formula  symmetry  functional  CBM effective mass [m₀]
C17H12N2O  P-1  r2SCAN+rVV10  11.00